Compound  Space group  Case  experimental value  Functional  Remark  Result
Hg2Cd3S3Te2  No. 160  -  -  PET-OMat-S (machine-learned potential)  -  elastic constant C44 10.24 GPa; Poisson's ratio (Hill average) 0.360; longitudinal speed of sound in a polycrystal 3.170 km/s; transverse speed of sound in a polycrystal 1.484 km/s; elastic Debye temperature 159.5 K
Sc2CoPt3Ag2  No. 69  -  -  LDA  -  net moment 0.1 μB/atom
Ni5Cd  No. 123  -  -  MS2  -  net moment 0.5 μB/atom
Cu4Ni2Sn3Sb3  R32  +3% biaxial strain in the (11-20) plane  -  r²SCAN  -  density of states within about 0.4 eV of the Fermi level 0.398 states/eV per atom; mean in-plane stress, positive in tension 3.819 GPa
AlAs  Pa-3  -  AlAs (F-43m): formation enthalpy = -27.8 kcal/mol, or -0.603 eV/atom (298 K)  r2SCAN+D4  -  energy of formation -0.4 eV/atom
Cu2CdSnS2TeSe  No. 1  -  -  GGA-PBEsol  -  bulk modulus 64 GPa
CaYIr4  F-43m  +2% biaxial strain in the (001) plane  -  HSE  -  volume 18 Å³/atom
MgAs2O6  No. 162  -  -  SevenNet-l3i5 (machine-learned potential)  -  bulk modulus 133 GPa
InAl4P5  No. 160  -  -  GGA-PBEsol  without LO-TO splitting  top optical phonon 465 cm-1
Mg6In2N  Fm-3m  -  -  GGA-PBEsol  -  bulk modulus 53 GPa
SrLa2S2F4  No. 139  -  -  optPBE-vdW  without LO-TO splitting  top optical phonon 370 cm-1
ZrCoNi4  F-43m  at 2.5 GPa  -  r2SCAN+rVV10  -  net moment 0.4 μB/atom